Simulation summary

BaSn$_5$ (P6/mmm, No. 191)
functional: rev-vdW-DF2
mean atomic volume: 31.5 Å^3/atom

SrCaMgPAs (Cmc2$_1$, No. 36), biaxially strained by +2.4% in the (100) plane
functional: DD-PBE0
calculated bandgap energy: 1.87 eV